Computed values

With HSE06, we obtain for substitutional Fe on an In site with added H near the amorphous HfO₂/amorphous In₂O₃ interface (3.0 Å into the amorphous In2O3 from interface 1) (remark: one site in one model) a net magnetic moment (spin only) in charge state +4 of 4 Bohr magnetons and a Hirshfeld spin population of the most spin-polarized atom, Fe, charge state +4 of 3.54 Bohr magnetons.
With PBEsol on r²SCAN+rVV10 geometries, we obtain for Ca₅Ti₄O₁₃ (Ruddlesden-Popper) (stress-free, space group Cmc21, the ideal Ruddlesden-Popper cell's axes a ≤ b) (remark: not checked against measurements) a mean Z*aa(Ca) of 2.41 e, a ⟨Z*bb⟩ of Ca of 2.41 e, a site-averaged BEC of Ca along c of 2.55 e, a mean Z*aa(Ti) of 6.85 e, a ⟨Z*bb⟩ of Ti of 6.85 e and a site-averaged BEC of Ti along c of 6.27 e.
With rev-vdW-DF2 on r²SCAN+rVV10 geometries, we obtain for the reaction S-S + NH3 → S-NH2 + H-S of one molecule with one S-S bond in GeS₂ in the amorphous state (lowest found in a search over such bonds) (remark: the same calculation in r2SCAN+rVV10 missed its lab check on reaction energies; a learned potential made the glass) an energy of reaction from the separated gas molecule and glass, negative when energetically favored of -0.31 eV.
Calculations on P_Se in zinc-blende ZnSe in F4̄3m, No. 216 (in its lowest form at each charge) with HSE06 (remark: not checked against measurements) yield an isotropic elastic dipole in charge state -1 with the Fermi level at the VBM (positive for lattice expansion) of -1.9 eV.
Calculations on the band of the bend of OH bonded to Si (mixed with the Si-O stretch of OH bonded to Si; the lower in wavenumber of 2 such; one mode per cell) at the reacting site before the step O-HfCl3* + tBuOH → O-HfCl2(OtBu)* + HCl (earlier: HfCl4 binds at O-H and loses Cl as HCl) on OH-terminated α-cristobalite SiO₂(101) with 4.9 single Si-OH groups per nm² (1.6 nm² cell) with PBEsol (remark: not checked against measurements; rough, from few k-points) yield a total in-plane IR intensity per cell (both components added) of 11 km/mol.
With PBE0-D3(BJ)//ωB97X-D3(BJ), we obtain for the gas-phase dissociative electron attachment e⁻ + SeH(OSiMe3) → SeH⁻ + OSiMe3 (remark: not checked against measurements) a thermodynamic energy threshold E_thr at 0 K of 0.50 eV.
Calculations on an O atom (bonded to 4 Zn; 3.77 Å from the defect) at interstitial H (charge +1; as a hydroxyl; nearest metals Zn at 2.5 Å, Zn at 2.5 Å, Zn at 2.6 Å, In at 2.7 Å and In at 3.2 Å) in amorphous mixed oxide of indium, gallium and zinc in the atomic proportions 2:1:3 with r²SCAN (remark: not checked against measurements; a learned potential made the glass; includes a lasting rearrangement of the glass; without the cell's charged background, about 0.2 eV higher per unit of positive charge; with the core hole its sign may differ) yield an O 1s BE shift (initial state only) vs. mean O BE of the defect-free film of 0.36 eV and a change in the atom's initial-state O 1s binding energy on introducing the defect of 0.06 eV.
With LC-ωPBE-D3(BJ)/SMD//B3LYP-D4, we obtain for the reaction in which Br₂ in water oxidizes the zinc–sulfur bond of the ZnS model cluster Zn(OH)(H₂O)₂-SH (3 further explicit waters, etchant at 1 mol/L, multistep oxidation) (remark: this method missed its lab check; includes the metal's uptake of water; the metal may hold too few waters) a Gibbs free energy of the product complex relative to the separated reactants at 25 °C of -120.7 kJ mol⁻¹.
With PBEsol on HSE06 geometries, we obtain for Cd_Si in zinc-blende SiGe (an ordered alloy, charge 0, spin 1, about C3v symmetry, nucleus: Si with 4 Ge at 2.37 to 2.41 Å, 4.79 Å from the atom with the most spin, mean of 3 alike) (remark: the ground state is unsure; probably depends on the cell's size; the isotropic part lacks core polarization) an isotropic hyperfine constant a(²⁹Si) of -1.64 MHz and a ²⁹Si anisotropic hyperfine parameter b (with A∥ = a + 2b) of -0.95 MHz.
Calculations on interstitial Li in Aurivillius-phase SrBi2Ta2O9 in Cmc21 with r²SCAN with HSE06 band edges (remark: a lower state may be missing) yield a max. stable charge state q of 1 e and a lowest charge state that is stable of 0.00 e.
With rev-vdW-DF2, we obtain for the reaction cyclo[CH2CHCHCHCHCH]* → C6H6* + H* on Al/Ru-terminated RuAl(110) (remark: not checked against measurements) an energy change of the surface reaction, each species adsorbed on its own of -0.47 eV.
With r²SCAN+rVV10, we obtain for a loss peak (mostly the O-H stretch of OH bonded to Ga and In; the lower in wavenumber of 2 such) in the infrared difference spectrum (after less before, reacting groups only, field normal to the surface, 20 cm-1 line width) of the step O-H* + O-AlCl2* → (O)2AlCl* + HCl (earlier: AlCl3 monomer binds at O-H and loses Cl as HCl) on amorphous InGaZnO4 with 6.9 OH per nm² (1.2 nm² cell) (remark: not checked against measurements; one small patch, and a learned potential made the glass; other bonds also changed, which the equation doesn't show; the product may have lower forms) an equivalent single-line IR intensity of the bleach (peak-height basis, per cell) of 14 km/mol.